DFT results

HiPr-amd adsorbed on Al/Cu-terminated η2-CuAl(001) (axes b < c < a), HiPr-amd: N,N'-diisopropylacetamidine; rev-vdW-DF2; nearest surface Al distance from adsorbate C: 2.09 Å; nearest surface Al distance from adsorbate N: 1.88 Å; longest C-C bond length in the adsorbate: 1.54 Å; r_max(C–N), adsorbate-internal bonds: 1.61 Å
CH3CH adsorbed on Al-terminated Al3Ti(110) precovered with 10.7 C per nm², 1.4 nm² cell; rev-vdW-DF2 (remark: the surface itself rearranges; the layer rearranges into a lower form than its reference; the layer has a lower arrangement that the search missed; may include a further rebuilding of the surface); nearest surface Al distance from adsorbate C: 2.01 Å; r_max(C–H), adsorbate-internal bonds: 1.11 Å; carbon–carbon bond length in the adsorbate: 1.54 Å